Task: estimate the r2SCAN result for Pd2SnTe (space group P-6m2).
Answer: bulk modulus B 107 GPa

Q: What does r2SCAN give for Pd3Y7 (space group P6_3mc)?
A: The bulk modulus B is 58 GPa.

Q: What does r2SCAN+rVV10 give for Fr2NbOCl5 (space group I4mm)?
A: The bulk modulus B is 15 GPa.

Task: estimate the r2SCAN result for KHC3O2 (space group P2_1/c).
Answer: bulk modulus B 23 GPa